Task: estimate the r2SCAN result for CaPd4ZnAl2 (R-3m).
Answer: absorption cross section per unit volume of a small sphere in water from 400 to 700 nm 33 μm²/μm³ and absorption cross section per unit volume of a small sphere in water from 700 to 1350 nm 4.3 μm²/μm³

Task: estimate the r2SCAN result for Mg8Pd2Cu (C2/m).
Answer: absorption cross section per unit volume of a small sphere in water from 400 to 700 nm 17 μm²/μm³ and absorption cross section per unit volume of a small sphere in water from 700 to 1350 nm 2.5 μm²/μm³

Q: What does r2SCAN give for La₂IrIn₈ (P4/mmm, #123)?
A: The absorption cross section per unit volume of a small sphere in water from 400 to 700 nm is 18 μm²/μm³ and the absorption cross section per unit volume of a small sphere in water from 700 to 1350 nm is 4.4 μm²/μm³.

Task: estimate the r2SCAN result for Ti₃Rh₃Ge₂Si (P6̄2m, #189).
Answer: absorption cross section per unit volume of a small sphere in water from 400 to 700 nm 11 μm²/μm³ and absorption cross section per unit volume of a small sphere in water from 700 to 1350 nm 4.5 μm²/μm³

Task: estimate the r2SCAN result for Fe₃In₂S₂ (R3̄m, #166).
Answer: absorption cross section per unit volume of a small sphere in water from 400 to 700 nm 18 μm²/μm³ and absorption cross section per unit volume of a small sphere in water from 700 to 1350 nm 6.8 μm²/μm³

Q: What does r2SCAN give for Ti₅Au₂Si₂ (Cmce, #64)?
A: The absorption cross section per unit volume of a small sphere in water from 400 to 700 nm is 17 μm²/μm³ and the absorption cross section per unit volume of a small sphere in water from 700 to 1350 nm is 4.7 μm²/μm³.

Q: What does r2SCAN give for CaLaPtAu (Amm2, #38)?
A: The absorption cross section per unit volume of a small sphere in water from 400 to 700 nm is 19 μm²/μm³ and the absorption cross section per unit volume of a small sphere in water from 700 to 1350 nm is 8.8 μm²/μm³.

Task: estimate the r2SCAN+rVV10 result for Sr₃MgO (Pm3̄m, #221).
Answer: absorption cross section per unit volume of a small sphere in water from 400 to 700 nm 30 μm²/μm³ and absorption cross section per unit volume of a small sphere in water from 700 to 1350 nm 16 μm²/μm³